With MACE-MPA-0 (machine-learned potential), we obtain for a La3Ni2Si3(0 0 1) slab (Cmcm, orthorhombic) (slab thickness = 7.6 Å) an E_surf of 1.13 J m-2. With MS1, we obtain for a neutral Fe vacancy in Fe4AlSi3 (P4/mmm) (32-atom cell, from the pure elements) (remark: doubtful: it includes the strain energy of another functional's geometry) a defect formation enthalpy ΔHf of 2.26 eV. With DFT-HSE06, we obtain for a neutral Mg-site vacancy (V_Mg) in Mg2Pb3S4Se (C2/m, monoclinic) (simulation box of 30 atoms) a theoretical maximum gap around the Fermi energy of 1.162 eV and a theoretical HOMO-LUMO gap of 0.000 eV. Calculations on a TiTa(1 0 0) slab (P4/nmm, tetragonal) (slab thickness = 8.2 Å) with DFT (LDA) yield an electron work function of 3.81 eV. Calculations on a Nb2CN(1 0 0) slab (Imm2, orthorhombic) (slab thickness = 7.4 Å) with MACE-MPA-0 (machine-learned potential) yield an E_surf of 2.14 J m-2. With DFT-PBEsol, we obtain for BaAuSn (P-6m2, hexagonal) a C13 of 36.89 GPa, a C33 of 31.98 GPa, a C44 of 24.78 GPa, a polycrystalline Poisson's ratio ν (Hill average) of 0.301, a polycrystalline longitudinal elastic wave velocity vl of 2.810 km s⁻¹ and a vt (polycrystal) of 1.498 km s⁻¹. Calculations on a neutral Ag-site vacancy (V_Ag) in ScAg2In (Fm-3m, cubic) (simulation box of 64 atoms) with SG4 (remark: doubtful) yield a DOS near EF (about ±0.4 eV) of 0.466 states/eV per atom. Calculations on ScZnIn2 (Cmcm, orthorhombic) with DFT-PBEsol yield a DOS near EF (about ±0.2 eV) of 0.369 states/eV per atom, a modulus of rigidity (Hill average) of 33.71 GPa, a Hill-averaged Young's modulus of 87.83 GPa, a polycrystalline Poisson's ratio ν (Hill average) of 0.303, a polycrystalline longitudinal elastic wave velocity vl of 4.100 km s⁻¹ and a vt (polycrystal) of 2.181 km s⁻¹.